Simulation summary

[DFT (r2SCAN)] a-InGaO (In:Ga = 2:1), O atom (bonded to 2 In and 1 Ga; 2.79 Å from the defect) at interstitial H (charge -1; as a hydroxyl; nearest metals Ga at 2.3 Å, Ga at 2.4 Å, In at 2.6 Å, In at 2.8 Å and Ga at 3.0 Å) (remark: not checked against measurements; a learned potential made the glass; it may ionize in a larger cell; metals trap two of the electrons, and in HSE06 such forms are almost never as stable as charge +1; includes a lasting rearrangement of the glass; without the cell's charged background, about 0.2 eV higher per unit of positive charge; with the core hole its sign may differ): initial-state oxygen 1s core-electron binding energy minus its mean value in the film without defects = -0.81 eV, initial-state chemical shift of the O 1s XPS binding energy from the same atom's defect-free value = -0.34 eV
[r2SCAN+rVV10 with HSE06 band edges] 1T-hafnium disulfide (P-3m1), Si on the S site (remark: not converged with the cell's size; a charge may not be stable): (0/+3) level relative to the valence band maximum = 1.39 eV, (0/+3) level's depth below the conduction band minimum = 0.47 eV
[transition-state theory with Eckart tunneling on CCSD(T)//ωB97X-D3(BJ)] gas-phase conversion of Ga(CH3)3 to Ga(CH3)2(PH2) via protonolysis by PH3 with release of CH4 (remark: the same calculation in ωB97M-V missed its lab check on rates; its basis overbinds saddles with such heavy atoms, so the barrier is probably too low): log10 k at 100 °C (high-pressure limit, k in cm³ molecule⁻¹ s⁻¹) = -28.7, log10 k at 200 °C (high-pressure limit, k in cm³ molecule⁻¹ s⁻¹) = -25.5, log10 k at 300 °C (high-pressure limit, k in cm³ molecule⁻¹ s⁻¹) = -23.3, log10 k at 400 °C (high-pressure limit, k in cm³ molecule⁻¹ s⁻¹) = -21.7
[r2SCAN+rVV10] amorphous SiO2 surface model (OH coverage = 4.1 nm⁻²), band of the O-H stretch of hydrogen-bonded OH bonded to Si (one mode per cell) at the reacting site before the step O-H* + (O)2MoCl3* → (O)3MoCl2* + HCl (earlier: MoCl5 binds at O-H and loses Cl as HCl, then the grafted group loses Cl as HCl to another O-H), 1.5 nm² cell (remark: one small patch, and a learned potential made the glass; noisy force constants): Cartesian interatomic force constant along the bond = 44.5 eV/Å²
[r2SCAN+rVV10] polar o-HfO2 with 12.5% of the cations replaced by Gd and 3.12% of the O sites left vacant as compensation, clamped to the polar phase's (001) plane at 0% biaxial strain, in its own lowest orientation, one quasi-random Hf28Gd4O62 cell (remark: not checked against measurements): energy relative to the polar orthorhombic Pca2_1 film = 0.0 meV per formula unit
[RPBE] θ-CuAl2(001) (Al-terminated)/WC-type TaN(0001) (Ta-terminated) CSL interface with P in place of Cu, one solute atom per 1.08 nm², matched at 3:15 surface cells, rotated by 15°, TaN strained by 0.1% and -3.7% (remark: not checked against measurements; an idealized interface, with no sites tried inside the TaN): segregation energy at the most stable site, relative to a substitutional site in bulk CuAl2 (negative = favorable segregation) = -0.78 eV
[DD-PBE0] substitutional hydrogen on an oxygen site, H_O, in amorphous indium tungsten zinc oxide (In:W:Zn = 3:1:2), Fermi level at the conduction band minimum, against ½O2 and ½H2 (remark: a learned potential made the glass; not checked against measurements; single trapped electrons weren't searched, and may be lower in hybrids; at some sites another trap is over 1 eV lower): σ of the defect formation energy E^f over all sampled sites for q = -1 = 0.69 eV
[r2SCAN with HSE06 band edges] B-niobium pentoxide (C2/c), Fe in an interstitial position (remark: a lower state may be missing; such peaks were too low in GaN): emission maximum assuming radiative hole capture by a center of charge +2 = 1.68 eV
[HSE06 (relaxed in HSE06)] an O vacancy holding one H in amorphous In-Sn oxide (In:Sn = 1:1) (remark: a learned potential made the glass; not checked against measurements; leaves out levels buried in the valence band; some of its traps are shallow in r2SCAN, and may ionise in a larger cell): σ_sites of the occupied KS defect level, charge -1 = 0.27 eV
[hybrid DFT (HSE06)] Hf-site Zn near the a-HfO2/a-InGa3Zn2O8 interface, 1.3 Å into the amorphous HfO2 from interface 2, at a site bonded to 6 O (remark: one site in one model; a broken-symmetry spin state): M_tot (spin) for charge state +1 = 1 μ_B, nearest-neighbour distance of the Zn atom (Zn–O), q = +1 = 1.976 Å, intrinsic atomic orbital (IAO) partial charge of Zn in charge state +1 = 1.52 e, maximum Hirshfeld spin moment on a single atom (O), charge state +1 = 0.68 μ_B
[DFT (r2SCAN)] bulk AlN (P63mc) in which indium occupies 2.78% of the aluminum positions (impurity density 1.3×10²¹ cm⁻³), periodic array of neutral dopants, at the undoped r2SCAN lattice, site symmetry 3m (remark: not checked against measurements): avg. NN bond length at the In atom = 2.090 Å, shortest In nearest-neighbor distance = 2.082 Å, longest In nearest-neighbor bond length = 2.113 Å, displacement of the In atom from its ideal lattice site = 0.01 Å, average distance from the original host atom to its nearest neighbors before substitution = 1.891 Å
[optB88-vdW//rev-vdW-DF2] the reaction Ni(EtCp)2(g) + 3/2 AlI3(g) → NiAl(s) + 1/2 AlI(g) + 7 C2H2(g) + 4 HI(g) (remark: this method missed its lab check, putting depositions too far uphill): ΔEel for the reaction = 19.23 eV, ΔG_rxn (200 °C, each gas at 1 bar) = 11.43 eV, ΔG_rxn (300 °C, each gas at 1 bar) = 10.04 eV, ΔG_rxn (400 °C, each gas at 1 bar) = 8.65 eV
[HISS] substitutional nitrogen (N_O) with additional hydrogen near the a-Al2O3/a-InGaZnO4 heterointerface, 0.2 Å into the amorphous InGaZnO4 from interface 1 (remark: one site in one model; the passivant doesn't stay bonded at the defect; not checked against measurements): H binding energy at fixed charge state q = +1 (free-atom reference, positive = bound) = 3.73 eV
[optB88-vdW on rev-vdW-DF2 geometries] Ag(111) (clean surface), ordered monolayer of the alkyne C10H18 (R-C≡CH → RCC* + ½ H2, R = octyl) (remark: not checked against measurements; a small difference, which magnifies errors): grafting energy per additional molecule between grafting densities of 3.97 and 4.63 nm⁻² (negative = favourable) = -1.2 eV, grafting energy per additional molecule between grafting densities of 4.63 and 5.56 nm⁻² (negative = favourable) = -0.9 eV
[PBEsol on r2SCAN geometries] Zr atom inserted into amorphous Ta50Si20N30, relaxed from the largest voids, mean over sites (remark: not checked against measurements; a learned potential made the glass): insertion energy relative to bulk Zr = -0.78 eV
[ωB97M-V with measured sublimation enthalpies] reaction Pt(acac)2(g) + 8 O2(g) → Pt(s) + 10 CO2(g) + 7 H2(g), acac: acetylacetonate (remark: this method missed its lab check): ΔHr at 298 K = -33.60 eV
[DFT (r2SCAN)] Rh (Fm-3m), in uniaxial strain normal to (110), lateral lattice held (remark: run without spin, though a magnetic state lies lower at the highest stress; past the first instability in r2SCAN): strain energy at 30% tensile strain = 738.6 meV per atom, strain energy at 33% tensile strain = 828.5 meV per atom, strain energy at 36% tensile strain = 919.3 meV per atom, strain energy at 39% tensile strain = 1010.8 meV per atom, strain energy at 42% tensile strain = 1103.1 meV per atom, strain energy at 45% tensile strain = 1195.8 meV per atom
[DFT (r2SCAN)] 4H-silicon carbide (P6_3mc), B on the Si site paired with Be on the Si site, 4H polytype, charge -1, on the Si site with 4 C at 1.89 to 1.90 Å, atom: Be with 3 C at 1.80 Å, part of the defect: ground-state partial charge on beryllium from Bader analysis = 1.63 e
[ωB97M-V//ωB97X-D3(BJ)] precursor complex for the gas-phase Al(CH3)2Cl + SiHCl → Al(SiHClCH3)(CH3)Cl insertion, singlet (remark: not checked against measurements): ΔH(298 K) relative to separated reactants = -104.2 kJ/mol
[harmonic transition-state theory on RPBE//rev-vdW-DF2] TaF5(ads) → TaF4(ads) + F(ads) on TaSi2(10-12) (Si termination, Si precoverage 15.7 nm⁻²), 1.53 nm² cell (remark: the surface itself rearranges; the layer rearranges into a lower form than its reference; the layer has a lower arrangement that the search missed; the layer is metastable): log10 of the backward rate constant in site⁻¹ s⁻¹ at 300 °C and unit coverages = 9.5
[r2SCAN on r2SCAN+rVV10 geometries] Si0.5Ge0.5(100)(2×1) surface with one hydrogen atom bonded to each end of every dimer, Cl atom (in Cl3Ti; bonded to Ti; one of 3 alike) of the adsorbed product of the step Si-H* + TiCl4 → Si-TiCl3* + HCl, coverage 0.82 per nm² (remark: one random arrangement of the alloy; the product may have lower forms): initial-state Bader charge of Cl (no core hole) = -0.54 e, initial-state Cl 2p3/2 CLS range over like atoms (max − min) = 0.05 eV
[RPBE on r2SCAN geometries] NbSi2 (P6222), Al on Si's site (remark: not checked against measurements): solution energy of Al relative to bulk Al and bulk Si = 0.20 eV
[DD-PBE0 on HSE06 geometries] IGZO (P2/m), Sn on the Ga site paired with a Zn-on-Ga antisite, Ga and Zn ordered in rows, charge +1, spin 1/2, about C1 symmetry, nucleus: O with 2 Ga at 1.90 to 2.15 Å and 2 Zn at 1.97 to 2.02 Å, 2.65 Å from the atom with the most spin: ¹⁷O isotropic hyperfine coupling constant = -10.3 MHz, uniaxial hyperfine constant b of the oxygen-17 nucleus (A∥ = a + 2b) = -9.41 MHz, ¹⁷O quadrupolar coupling constant CQ = -2.65 MHz, atomic spin population (Voronoi partitioning) = 0.051 electrons
[HSE06 on r2SCAN geometries] a-GaZnO (Ga:Zn = 1:1), H atom (of a hydroxyl; nearest O at 0.994 and 1.69 Å; its O has Ga at 1.88 Å (which has 5 O), Zn at 2.02 Å (4 O)) at interstitial H (charge +1; as a hydroxyl; nearest metals Zn at 2.2 Å, Ga at 2.3 Å, Zn at 2.4 Å, Zn at 2.6 Å and Ga at 2.6 Å) (remark: such values missed their lab check, which had only other elements; a learned potential made the glass): electric quadrupole coupling constant C_Q of the ²H nucleus = 0.205 MHz, quadrupole asymmetry parameter η = 0.09